Calculated properties

crystal, case, theory, metastable ε(+2/+1) − E_v [eV], metastable ε(+1/0) − E_v [eV]
m-ZrO2, chlorine substitutional on oxygen paired with an interstitial fluorine atom (Cl_O–F_i), r2SCAN, 0.96, 0.40